Relaxed structures from a DFT study of Ga on Si's site at the C core of the 90° Shockley partial in SiC (F-43m)

They can include metastable forms and reference structures, such as a clean host or a free molecule. Learned potentials proposed many of the starting structures, and made any amorphous part.

The defect in the dipole's cell (C288GaSi287, charge -1), relaxed in r2SCAN:
576
Lattice="15.0888 -15.1411 0.0158 16.9147 15.1411 -0.0209 0 0 12.3218" pbc="T T T"
Si 17.457 -12.284 0.011
C 12.054 -10.414 0.01
Si 13.835 -9.778 0.009
C 8.447 -7.871 0.016
C 13.822 -7.884 0.007
Si 15.607 -7.255 0.006
C 15.642 -5.368 0.006
C 20.929 -5.383 0.007
Si 22.701 -4.781 0.022
Si 6.6 -4.692 0.011
Si 17.429 -4.736 0.004
C 17.526 -2.859 0.002
C 22.753 -2.903 0.024
C 27.846 -2.918 0.006
C 6.523 -2.801 0.006
C 12.193 -2.823 0.001
Si 2.873 -2.194 0.011
Si 14.033 -2.198 0.003
C 2.614 -0.306 0.032
C 14.287 -0.315 0.004
Si 0.809 0.323 0.003
Si 6.049 0.362 0.017
C 16.279 2.21 0
C 27.267 2.159 0.005
Si 18.088 2.838 -0.003
Si 29.039 2.83 -0.007
Si 12.826 2.896 0.001
C 18.155 4.735 0.002
C 23.562 4.706 0.029
C 12.868 4.762 0.006
Si 25.353 5.341 0.005
Si 14.632 5.376 0.003
Si 19.953 5.36 0.005
C 9.341 7.238 -0.002
C 14.637 7.254 0.005
C 19.966 7.261 0.002
Si 11.105 7.851 0.019
Si 16.402 7.887 0
Si 21.756 7.892 0.007
C 11.083 9.712 0.047
C 16.363 9.775 -0.005
C 21.73 9.795 -0.004
Si 12.827 10.355 0.004
Si 18.127 10.411 -0.008
C 18.03 12.3 -0.016
Si 14.469 12.908 -0.018
Si 10.913 0.499 0.139
Si 23.532 2.776 0.066
Si 24.518 -2.322 0.168
C 25.054 -0.5 0.601
Si 8.813 0.505 1.166
C 26.591 -0.494 1.313
C 9.409 -2.731 1.449
C 13.052 -12.934 1.546
Si 14.812 -12.295 1.55
C 14.738 -10.406 1.549
C 20.031 -10.367 1.531
Si 16.506 -9.771 1.548
C 11.13 -7.885 1.547
C 16.492 -7.885 1.546
C 21.777 -7.884 1.538
Si 12.929 -7.253 1.548
Si 18.263 -7.249 1.545
C 12.965 -5.353 1.548
C 18.293 -5.371 1.544
C 7.55 -5.292 1.548
Si 9.367 -4.659 1.508
Si 14.772 -4.73 1.547
Si 20.07 -4.748 1.546
C 20.15 -2.872 1.541
Si 11.338 -2.151 1.527
Si 16.694 -2.204 1.541
C 16.914 -0.319 1.539
Si 18.748 0.302 1.496
Si 30.172 0.312 1.51
C 3.26 2.23 1.533
C 13.648 2.218 1.542
C 18.964 2.199 1.53
C 8.448 2.318 1.466
Si 15.429 2.847 1.541
Si 20.807 2.819 1.526
Si 4.982 2.905 1.516
Si 10.201 2.945 1.525
C 15.496 4.736 1.543
C 26.245 4.67 1.539
C 10.221 4.793 1.539
Si 6.697 5.402 1.508
Si 11.991 5.379 1.544
Si 17.278 5.367 1.541
C 17.291 7.261 1.541
Si 13.749 7.872 1.546
Si 19.071 7.894 1.541
C 13.715 9.748 1.547
C 19.04 9.792 1.536
Si 15.462 10.395 1.535
Si 20.82 10.434 1.535
C 15.371 12.281 1.522
Si 17.108 12.932 1.523
C 16.887 14.823 1.518
Si 11.129 -9.804 1.552
Si 23.547 -7.294 1.55
Si 7.545 -7.226 1.559
C 23.543 -5.449 1.559
Si 25.29 -4.837 1.624
C 3.824 -2.81 1.555
C 14.874 -2.839 1.55
Si 21.93 -2.261 1.56
Si 26.962 -2.329 1.552
Si 5.609 -2.142 1.568
C 22.197 -0.417 1.56
C 5.335 -0.255 1.613
C 11.754 -0.3 1.59
Si 3.479 0.345 1.563
Si 13.499 0.327 1.56
Si 26.259 2.725 1.551
C 20.843 4.731 1.553
Si 22.654 5.336 1.567
C 11.99 7.241 1.556
C 22.668 7.262 1.55
C 25.262 -2.995 1.714
C 24.384 2.107 1.655
Si 23.908 0.218 1.873
C 9.09 -0.276 2.893
Si 8.6 -2.103 3.022
C 29.279 -0.336 3.009
Si 21.347 0.259 3.023
Si 27.399 0.264 2.959
Si 7.578 2.947 3.015
C 7.58 4.8 3.042
C 15.714 -12.925 3.088
Si 17.463 -12.285 3.092
C 12.051 -10.421 3.088
C 17.395 -10.402 3.087
Si 13.833 -9.782 3.087
Si 19.15 -9.76 3.081
C 8.442 -7.881 3.096
C 13.824 -7.887 3.086
C 19.132 -7.89 3.083
Si 15.609 -7.255 3.085
Si 20.896 -7.274 3.081
Si 10.236 -7.23 3.084
C 15.646 -5.366 3.085
C 20.904 -5.42 3.086
C 10.256 -5.301 3.071
Si 22.672 -4.849 3.096
Si 12.081 -4.704 3.087
Si 17.434 -4.733 3.083
Si 6.651 -4.635 3.094
C 22.677 -3.032 3.097
C 27.85 -2.905 3.099
C 12.162 -2.806 3.098
C 17.534 -2.849 3.082
C 6.645 -2.666 3.092
Si 2.865 -2.196 3.088
Si 14.023 -2.191 3.093
Si 19.33 -2.221 3.076
C 2.623 -0.305 3.087
C 14.287 -0.308 3.117
C 19.541 -0.336 3.061
Si 0.821 0.324 3.07
Si 10.863 0.346 3.092
Si 16.097 0.322 3.09
C 11.015 2.235 3.06
C 16.285 2.212 3.081
C 21.658 2.159 3.098
C 27.243 2.164 3.063
C 5.822 2.352 3.068
Si 18.093 2.838 3.071
Si 29.029 2.819 3.059
Si 12.791 2.853 3.077
C 12.847 4.733 3.083
C 18.159 4.737 3.08
C 23.546 4.684 3.128
Si 25.35 5.328 3.085
Si 9.344 5.397 3.074
Si 14.62 5.361 3.082
Si 19.957 5.366 3.084
C 9.34 7.249 3.082
C 14.63 7.243 3.084
C 19.975 7.274 3.083
Si 11.108 7.845 3.101
Si 16.397 7.882 3.08
Si 21.77 7.909 3.085
C 11.093 9.696 3.127
C 16.36 9.771 3.076
C 21.761 9.835 3.076
Si 12.827 10.357 3.092
Si 18.123 10.409 3.073
C 18.025 12.298 3.064
Si 14.464 12.917 3.054
Si 6.013 0.502 3.216
Si 23.53 2.752 3.182
Si 24.352 -2.349 3.271
C 23.851 -0.521 3.756
Si 8.105 0.51 4.251
C 22.308 -0.501 4.423
C 26.74 -0.382 4.545
C 8.438 2.319 4.55
C 13.038 -12.938 4.621
Si 14.807 -12.3 4.627
C 14.735 -10.409 4.629
C 20.029 -10.364 4.631
Si 11.148 -9.781 4.629
Si 16.504 -9.773 4.627
C 11.14 -7.872 4.623
C 16.489 -7.887 4.627
C 21.779 -7.883 4.622
Si 18.26 -7.253 4.623
Si 23.549 -7.287 4.638
Si 7.542 -7.231 4.636
Si 12.935 -7.248 4.625
C 12.972 -5.352 4.623
C 18.289 -5.376 4.625
C 23.548 -5.437 4.646
C 7.548 -5.298 4.633
Si 20.064 -4.765 4.624
Si 9.364 -4.663 4.623
Si 14.777 -4.729 4.625
C 20.137 -2.894 4.624
C 3.806 -2.829 4.623
C 14.885 -2.841 4.626
C 9.401 -2.734 4.62
Si 21.911 -2.329 4.614
Si 26.961 -2.274 4.629
Si 16.701 -2.203 4.622
Si 5.573 -2.144 4.628
C 16.935 -0.318 4.624
Si 3.417 0.336 4.646
Si 18.744 0.314 4.604
Si 30.152 0.31 4.569
C 3.253 2.23 4.622
C 13.635 2.221 4.622
C 18.948 2.206 4.619
Si 15.425 2.846 4.618
Si 20.778 2.819 4.619
Si 26.336 2.806 4.636
Si 4.978 2.91 4.62
Si 10.195 2.899 4.598
C 15.493 4.735 4.622
C 20.838 4.725 4.628
C 26.279 4.713 4.621
C 10.216 4.763 4.608
Si 22.646 5.341 4.648
Si 6.699 5.4 4.594
Si 11.985 5.368 4.625
Si 17.276 5.364 4.62
C 11.989 7.232 4.636
C 17.289 7.257 4.62
C 22.663 7.263 4.63
Si 13.748 7.866 4.626
Si 19.069 7.89 4.621
C 13.718 9.74 4.625
C 19.035 9.785 4.614
Si 15.462 10.396 4.614
Si 20.813 10.424 4.614
C 15.371 12.286 4.6
Si 17.109 12.933 4.601
C 16.889 14.826 4.583
Si 25.303 -4.831 4.682
C 25.284 -2.982 4.736
Si 11.294 -2.154 4.652
C 5.161 -0.281 4.682
C 11.57 -0.27 4.696
Si 13.433 0.339 4.651
C 24.56 2.142 4.742
Si 24.994 0.255 4.96
C 7.823 -0.284 5.961
Si 21.521 0.259 6.044
Si 8.318 -2.137 6.093
C 19.633 -0.336 6.106
C 29.364 -0.339 6.125
Si 27.568 0.262 6.08
C 21.69 2.162 6.138
C 5.873 2.256 6.145
Si 7.587 2.933 6.102
C 7.579 4.787 6.128
Si 9.346 5.383 6.148
C 18.029 12.301 6.145
Si 14.472 12.907 6.141
C 15.708 -12.926 6.17
Si 17.457 -12.284 6.172
C 12.054 -10.414 6.171
C 17.395 -10.397 6.168
Si 13.836 -9.777 6.17
Si 19.148 -9.742 6.163
C 8.443 -7.879 6.177
C 13.824 -7.882 6.168
C 19.138 -7.87 6.164
Si 15.609 -7.253 6.167
Si 20.908 -7.254 6.162
Si 10.24 -7.24 6.164
C 15.646 -5.363 6.167
C 20.93 -5.383 6.168
C 10.271 -5.327 6.151
Si 22.705 -4.789 6.183
Si 6.599 -4.693 6.172
Si 12.091 -4.715 6.163
Si 17.436 -4.732 6.165
C 22.759 -2.907 6.185
C 27.85 -2.919 6.164
C 6.523 -2.802 6.167
C 12.194 -2.823 6.162
C 17.54 -2.845 6.164
Si 2.873 -2.193 6.172
Si 14.035 -2.197 6.165
Si 19.342 -2.218 6.156
C 2.614 -0.306 6.193
C 14.291 -0.314 6.166
Si 0.809 0.323 6.164
Si 16.094 0.323 6.155
Si 6.049 0.362 6.178
C 16.278 2.212 6.161
C 27.269 2.158 6.165
C 11.071 2.345 6.154
Si 18.083 2.842 6.157
Si 23.544 2.756 6.225
Si 29.042 2.83 6.154
Si 12.825 2.897 6.162
C 18.153 4.735 6.163
C 23.549 4.686 6.189
C 12.867 4.763 6.167
Si 25.35 5.331 6.165
Si 14.63 5.377 6.164
Si 19.951 5.356 6.166
C 9.343 7.234 6.157
C 14.636 7.255 6.166
C 19.965 7.257 6.163
Si 11.106 7.847 6.179
Si 16.4 7.888 6.161
Si 21.755 7.889 6.168
C 11.086 9.707 6.204
C 16.363 9.776 6.156
C 21.73 9.793 6.157
Si 12.829 10.353 6.164
Si 18.126 10.412 6.153
Si 24.528 -2.326 6.325
Si 10.911 0.5 6.299
C 25.071 -0.503 6.76
Si 8.812 0.505 7.327
C 26.598 -0.497 7.476
C 9.408 -2.731 7.609
C 22.18 -0.378 7.632
C 8.447 2.318 7.627
C 13.052 -12.934 7.707
Si 14.813 -12.294 7.711
C 14.739 -10.405 7.709
C 20.031 -10.368 7.692
Si 11.13 -9.803 7.713
Si 16.506 -9.77 7.709
C 11.13 -7.885 7.708
C 16.493 -7.884 7.707
C 21.777 -7.885 7.699
Si 12.93 -7.253 7.709
Si 23.549 -7.299 7.709
Si 7.544 -7.23 7.72
Si 18.264 -7.248 7.706
C 23.548 -5.457 7.716
C 12.967 -5.351 7.709
C 18.295 -5.369 7.706
C 7.549 -5.295 7.708
Si 20.072 -4.75 7.708
Si 9.367 -4.66 7.669
Si 14.774 -4.728 7.708
C 20.155 -2.868 7.703
C 3.823 -2.81 7.716
C 14.879 -2.836 7.71
Si 21.935 -2.27 7.717
Si 26.97 -2.333 7.712
Si 11.338 -2.151 7.688
Si 16.701 -2.202 7.703
Si 5.608 -2.143 7.729
C 11.752 -0.3 7.749
C 16.935 -0.317 7.69
Si 3.479 0.345 7.724
Si 13.497 0.328 7.72
Si 18.768 0.311 7.667
Si 30.173 0.312 7.671
C 3.26 2.229 7.694
C 13.647 2.219 7.703
C 18.962 2.201 7.692
Si 26.265 2.726 7.712
Si 15.427 2.849 7.703
Si 20.798 2.804 7.699
Si 4.982 2.904 7.677
Si 10.2 2.945 7.686
C 15.495 4.737 7.704
C 20.846 4.714 7.704
C 26.244 4.668 7.699
C 10.22 4.792 7.7
Si 22.653 5.329 7.729
Si 6.697 5.401 7.669
Si 11.99 5.378 7.706
Si 17.276 5.367 7.703
C 11.99 7.24 7.717
C 17.29 7.261 7.702
C 22.667 7.256 7.71
Si 13.748 7.872 7.708
Si 19.07 7.895 7.7
C 13.715 9.748 7.709
C 19.039 9.792 7.695
Si 15.462 10.395 7.697
Si 20.819 10.433 7.696
C 15.372 12.281 7.684
Si 17.108 12.932 7.684
C 16.887 14.823 7.679
Si 25.296 -4.846 7.78
C 5.335 -0.256 7.774
C 24.386 2.109 7.813
C 25.275 -3.007 7.863
Si 23.931 0.225 8.014
C 9.089 -0.276 9.054
Si 27.4 0.263 9.124
C 15.714 -12.925 9.25
C 12.051 -10.421 9.249
C 17.395 -10.402 9.248
Si 13.833 -9.782 9.248
Si 19.15 -9.76 9.242
C 13.824 -7.886 9.247
C 19.133 -7.889 9.244
Si 15.609 -7.255 9.247
Si 20.897 -7.273 9.242
Si 10.236 -7.23 9.245
C 15.647 -5.366 9.246
C 20.907 -5.419 9.246
C 10.256 -5.301 9.232
Si 22.677 -4.853 9.249
Si 12.081 -4.703 9.248
Si 17.436 -4.732 9.246
C 22.692 -3.04 9.241
C 17.538 -2.847 9.243
Si 2.865 -2.196 9.249
Si 19.334 -2.219 9.245
Si 8.6 -2.103 9.182
C 2.623 -0.305 9.248
C 19.551 -0.333 9.226
C 29.28 -0.336 9.171
Si 0.821 0.324 9.231
Si 16.098 0.323 9.246
Si 21.358 0.26 9.177
C 11.015 2.236 9.221
C 16.285 2.212 9.24
C 27.243 2.164 9.224
C 5.821 2.352 9.229
Si 18.094 2.838 9.241
Si 29.029 2.819 9.221
Si 7.578 2.947 9.176
Si 12.791 2.853 9.238
C 12.847 4.733 9.245
C 18.159 4.737 9.239
C 7.58 4.8 9.204
Si 25.35 5.327 9.248
Si 9.344 5.397 9.235
Si 14.62 5.361 9.244
Si 19.957 5.366 9.242
C 9.34 7.248 9.244
C 14.629 7.244 9.246
C 19.975 7.274 9.238
Si 16.397 7.882 9.242
Si 21.77 7.909 9.245
C 16.36 9.771 9.237
C 21.761 9.834 9.236
Si 18.123 10.409 9.234
C 18.025 12.298 9.225
Si 14.465 12.917 9.216
Si 17.464 -12.285 9.253
C 8.442 -7.881 9.257
Si 6.651 -4.635 9.254
C 27.851 -2.905 9.262
C 12.162 -2.805 9.257
C 6.645 -2.666 9.252
Si 14.023 -2.191 9.252
C 14.288 -0.308 9.27
Si 10.863 0.346 9.252
C 21.66 2.16 9.259
Si 23.529 2.752 9.346
C 23.546 4.684 9.289
Si 11.108 7.845 9.263
C 11.093 9.696 9.289
Si 12.827 10.357 9.254
Si 24.371 -2.36 9.409
Si 6.013 0.502 9.377
C 23.877 -0.531 9.841
Si 8.105 0.51 10.412
C 22.369 -0.543 10.468
C 26.738 -0.381 10.709
Si 30.151 0.309 10.731
C 8.438 2.32 10.711
C 16.889 14.825 10.745
C 13.037 -12.938 10.783
Si 14.806 -12.3 10.788
C 14.734 -10.409 10.79
C 20.03 -10.364 10.792
Si 11.147 -9.781 10.79
Si 16.504 -9.773 10.788
C 11.14 -7.872 10.784
C 16.489 -7.887 10.787
C 21.779 -7.882 10.783
Si 18.261 -7.252 10.784
Si 23.548 -7.285 10.8
Si 7.544 -7.228 10.798
Si 12.935 -7.248 10.786
C 12.971 -5.352 10.783
C 18.29 -5.376 10.786
C 23.547 -5.434 10.807
C 7.549 -5.296 10.793
Si 20.067 -4.759 10.785
Si 25.301 -4.827 10.844
Si 9.364 -4.661 10.784
Si 14.775 -4.73 10.786
C 20.144 -2.889 10.784
C 3.806 -2.829 10.784
C 14.881 -2.843 10.785
C 9.401 -2.733 10.78
Si 21.925 -2.32 10.759
Si 26.959 -2.272 10.792
Si 11.295 -2.154 10.812
Si 16.697 -2.204 10.784
Si 5.574 -2.143 10.789
C 5.161 -0.281 10.843
C 16.919 -0.319 10.774
Si 3.417 0.336 10.807
Si 13.435 0.339 10.809
Si 18.734 0.306 10.779
C 3.253 2.23 10.783
C 13.636 2.22 10.783
C 18.954 2.205 10.782
Si 15.427 2.844 10.78
Si 20.789 2.832 10.795
Si 26.331 2.804 10.798
Si 4.978 2.91 10.781
Si 10.195 2.9 10.76
C 15.494 4.734 10.783
C 20.836 4.741 10.779
C 26.279 4.713 10.783
C 10.216 4.764 10.77
Si 22.647 5.346 10.811
Si 6.699 5.4 10.755
Si 11.985 5.368 10.788
Si 17.278 5.364 10.782
C 11.988 7.233 10.799
C 17.29 7.257 10.781
C 22.665 7.268 10.79
Si 13.748 7.866 10.788
Si 19.07 7.889 10.78
C 13.717 9.74 10.788
C 19.036 9.784 10.774
Si 15.461 10.396 10.776
Si 20.814 10.424 10.774
C 15.37 12.286 10.762
Si 17.109 12.933 10.762
C 25.281 -2.978 10.897
C 11.571 -0.27 10.856
C 24.553 2.141 10.9
Si 24.978 0.252 11.102
C 7.824 -0.283 12.122
Ga 21.523 0.266 12.178
Si 27.563 0.264 12.24
C 15.708 -12.926 12.331
C 17.395 -10.397 12.329
Si 19.148 -9.742 12.324
C 19.138 -7.87 12.325
Si 20.908 -7.252 12.323
Si 10.242 -7.236 12.325
C 10.273 -5.324 12.312
Si 12.091 -4.714 12.324
Si 19.323 -2.218 12.317
Si 8.319 -2.137 12.254
C 19.525 -0.374 12.278
C 29.361 -0.338 12.286
Si 16.091 0.319 12.315
C 5.873 2.256 12.306
C 11.071 2.344 12.315
C 21.709 2.276 12.306
Si 7.588 2.934 12.263
C 7.579 4.788 12.289
Si 9.345 5.385 12.309
